Calculated properties

When further Cl atom added to Mo(321) with an existing Cl coverage of 7.2 atoms nm⁻² (1.11 nm² cell) is calculated with rev-vdW-DF2 (remark: this method missed its lab check on clean surfaces), the adsorption energy (negative if bound) is -3.95 eV and the change in adsorption energy from the clean surface (positive if weaker) is 0.75 eV.